Computed values

When a neutral Te interstitial in HgZnSeTe (R3m) (28-atom cell) is calculated with HSE06, the calculated maximum gap around the Fermi energy is 1.312 eV and the calculated energy separation between the highest filled and lowest empty states is 1.312 eV.
We ran PBEsol on Cu substituting for Zn (next to 3 S and 1 Te) in Zn2STe (R3m) (1 in 14) and found that its lattice parameter a is 3.996 Å, its cell length c is 20.04 Å, its average nearest-neighbor distance at the 4-coordinate dopant site is 2.406 Å and its relative change in volume per atom is -1.720 %.
We ran PBEsol on the point defect Zn(Al) (next to 8 Al and 4 Nb) in TiNbAl6 (P4/mmm) (1 out of 24) and found that its ΔE_sub is 0.46 eV.
We ran LDA on a neutral Mo vacancy in TaMoSe4 (P-6m2) (24-atom cell) and found that its electronic density of states near the Fermi level (within about 0.4 eV) is 0.723 states/eV per atom.
We ran r2SCAN on the point defect P(S) in zinc-blende ZnS (F-43m) (6.25% P substitution) and found that its lattice parameter a is 5.387 Å, its average nearest-neighbor distance at the 4-coordinate dopant site is 2.295 Å and its relative change in volume per atom is 0.038 %.
When VCr3C4 (Pmmm) is calculated with PBEsol, the electronic density of states near the Fermi level (within about 0.4 eV) is 0.893 states/eV per atom, the spin polarisation near the Fermi level is 27.02 % and the largest single-site spin moment (m_max) is 0.858 Bohr magnetons.
When a CaAl2Si2-type BaCd2As2(10-11) slab (film thickness 7.1 Å) is calculated with PBE, the γ_surf is 0.30 J/m2.
We ran HSE06@PBE on Zn2SnGeO6 (R3) and found that its calculated band gap Eg is 2.94 eV.